Simulation summary

According to PBEsol, a neutral Cu vacancy in PdCuZnAl (space group P4mm) (32-atom cell, from the pure elements) has a formation energy E_f of 0.60 eV. At the r²SCAN-L level, a Nᵢ[0] center in Au₂Cu (space group P6̄2m) (27-atom cell, Au-rich) (remark: doubtful: it includes the strain energy of another functional's geometry) shows a formation energy E_f of 2.87 eV. At the PET-OMat-S (machine-learned potential) level, a Baᵢ[0] center in Ba₂O₆PdY (space group Fm3̄m) (40-atom cell, from the pure elements) shows a formation energy E_f of 3.41 eV. According to r2SCAN, an Ag_Na[0] center (site 1 of 2) in AgF₆Na₂Sc (space group R3) (30-atom cell, from the pure elements) has a formation energy E_f of 3.90 eV.